Simulation summary

We ran PBEsol on neutral antisite P on the As sublattice (P_As) in Ag₂Eu₂PAs (No. 187) (supercell of 24 atoms) and found that its spin polarisation near the Fermi level is 97.47 %, its net spin moment of the cell is 55.98 μB and its largest spin moment on one atom is 6.576 μB.
We ran PBEsol on the (001) surface of CeScSi (I4/mmm) (7.8 Å film) and found that its spin polarisation near the Fermi level is 73.26 %.
We ran r2SCAN on a Mg-on-Sc substitution (Mg_Sc) in Cu₂ScO₄ (No. 15) (1 of 4 replaced) and found that its spin polarisation near the Fermi level is 61.85 %, its net spin moment of the cell is 2.97 μB and its largest spin moment on one atom is 0.523 μB.
When the (001) surface of NiCu (C2/m) (8.5 Å film) is calculated with r2SCAN (remark: doubtful), the spin polarisation near the Fermi level is -62.51 %.
We ran PBEsol on the (110) surface of Pt5NiCu4 (P4/mmm) (5.8 Å film) and found that its spin polarisation near the Fermi level is -27.07 % and its largest spin moment on one atom is 0.885 μB.
When the Ga₃CuEu (100) surface (No. 107) (6.3 Å thin film) is calculated with PBEsol (remark: not the ground state), the spin polarisation near the Fermi level is 49.50 % and the largest spin moment on one atom is 6.807 μB.
We ran r2SCAN+rVV10 on the Al₄Cu₂Co (112̄0) surface (No. 166) (5.5 Å thin film) (remark: doubtful) and found that its spin polarisation near the Fermi level is -2.80 %.
We ran PBEsol on the Cr₂FeSe₄ (110) surface (No. 12) (6.8 Å thin film) and found that its spin polarisation near the Fermi level is 16.26 % and its largest spin moment on one atom is 2.869 μB.
We ran r2SCAN+rVV10 on a neutral Ir-on-Cr antisite in Ti2CrIr (P4/mmm) (32-atom cell) and found that its spin polarisation near the Fermi level is -60.80 % and its largest spin moment on one atom is 1.504 μB.
When the CuNi₃ (100) surface (No. 44) (3.7 Å thin film) is calculated with HSE06 (remark: doubtful), the spin polarisation near the Fermi level is -11.72 %.
We ran r2SCAN on the AlPtCoIr (110) surface (No. 99) (3.9 Å thin film) (remark: doubtful) and found that its spin polarisation near the Fermi level is -33.92 %.
When the Ni₃PtCo₂ (0001) surface (No. 166) (6.2 Å thin film) is calculated with PBEsol (remark: doubtful), the spin polarisation near the Fermi level is -73.85 %.
When the NiCoMo₂ (100) surface (No. 139) (3.7 Å thin film) is calculated with r2SCAN, the spin polarisation near the Fermi level is 2.04 % and the largest spin moment on one atom is 0.733 μB.
When the tetragonal Heusler SnRh₂Fe (100) surface (8.2 Å thin film) is calculated with LDA (remark: doubtful), the spin polarisation near the Fermi level is -45.30 %.
When the CoFe₂Mn (110) surface (No. 25) (5.7 Å thin film) is calculated with PBEsol (remark: doubtful), the spin polarisation near the Fermi level is 3.33 %.
When substitutional W (W_Ni) in fcc Ni (1 of 27 replaced) is calculated with BEEF-vdW, the spin polarisation near the Fermi level is -54.01 % and the largest spin moment on one atom is 0.623 μB.
We ran HSE12s on a (100) film of Ti2In5 (about 10 Å thick, with Cd for the outermost In) and found that its spin polarisation near the Fermi level is -9.43 % and its largest spin moment on one atom is 1.670 μB.
When a Mn-on-Zr substitution (Mn_Zr) (next to 4 Mo and 9 Zr) in MoZr₅ (No. 123) (1 of 20 replaced) is calculated with HSE06, the spin polarisation near the Fermi level is 6.61 %, the net spin moment of the cell is 0.278 μB and the largest spin moment on one atom is 4.240 μB.
We ran r2SCAN on a Pd-on-Co substitution (Pd_Co) in ZnCo₂Ge (No. 123) (1 of 16 replaced) and found that its spin polarisation near the Fermi level is 3.19 %, its net spin moment of the cell is 8.935 μB and its largest spin moment on one atom is 0.892 μB.
When an In-on-Al substitution (In_Al) in AlGa₄Fe (No. 140) (1 of 4 replaced) is calculated with r2SCAN (remark: doubtful), the spin polarisation near the Fermi level is -30.81 %, the net spin moment of the cell is 5.778 μB and the largest spin moment on one atom is 1.706 μB.
When SnCdEu (No. 186) is calculated with r2SCAN, the spin polarisation near the Fermi level is 96.04 % and the largest spin moment on one atom is 6.946 μB.
We ran N12 on the (010) surface of CoPt5 (Cmmm) (5.8 Å film) (remark: doubtful) and found that its spin polarisation near the Fermi level is -33.61 %.
We ran PBEsol on a Fe-on-Pd substitution (Fe_Pd) in AgPd₆Pt (No. 225) (1 of 24 replaced) and found that its spin polarisation near the Fermi level is -6.56 % and its largest spin moment on one atom is 3.386 μB.
We ran rMS-RPBEl on the neutral B interstitial (Bᵢ) in Pd₈Co (No. 139) (supercell of 27 atoms) (remark: doubtful) and found that its spin polarisation near the Fermi level is -23.65 % and its net spin moment of the cell is 11.64 μB.